Calculated properties

r2SCAN, of the electrons alone, at long wavelengths run on NbReO6 (R3) finished: index of refraction (n) = 2.394, birefringence δ = 0.155
r2SCAN, of the electrons alone, at long wavelengths run on Na2PdCl4 (P4/m) finished: index of refraction (n) = 1.710, birefringence δ = 0.190
r2SCAN, of the electrons alone, at long wavelengths run on SmVO4 (I41/amd) finished: index of refraction (n) = 1.987, birefringence δ = 0.199
r2SCAN, of the electrons alone run on baddeleyite-type NbON (P21/c) finished: index of refraction (n) = 3.066, birefringence δ = 0.316
r2SCAN, of the electrons alone, at long wavelengths run on RbCaRhH6 (F-43m) finished: index of refraction (n) = 1.879, birefringence δ = 0.000
r2SCAN, of the electrons alone, at long wavelengths run on SrBrO2(ClO2) (Cm) finished: index of refraction (n) = 1.775, birefringence δ = 0.369
r2SCAN, of the electrons alone, at long wavelengths run on NaTl3Cl4 (Pm-3m) finished: index of refraction (n) = 1.936, birefringence δ = 0.000
r2SCAN, of the electrons alone run on RbLiSnO2 (C2/m) finished: index of refraction (n) = 1.908, birefringence δ = 0.270
r2SCAN, of the electrons alone run on AgLuTe2 (R-3m) finished: index of refraction (n) = 3.124, birefringence δ = 0.133
r2SCAN, of the electrons alone, at long wavelengths run on Hf2Cl7 (C2) finished: index of refraction (n) = 1.926, birefringence δ = 0.560
r2SCAN, of the electrons alone, at long wavelengths run on Cs2TeO4 (C2/m) finished: index of refraction (n) = 1.627, birefringence δ = 0.015
r2SCAN, of the electrons alone, at long wavelengths run on K3NbO4 (Pmn21) finished: index of refraction (n) = 1.557, birefringence δ = 0.014